crystal; space group; system; functional; remark; direct multiphonon capture cross-section at 300 K (hole capture at charge -1) [cm²]
wurtzite GaN; P6₃mc, no. 186; F interstitial defect (Fᵢ), net magnetization 1 μB (q = 0), 0 μB (q = -1); DD-r²SCAN + one-dimensional multiphonon theory with HSE06 coupling; "one charge is never the lowest (negative U); from an extrapolated curve; other routes probably dominate; such values missed their lab check badly, and real capture can be far faster"; 1.1e-17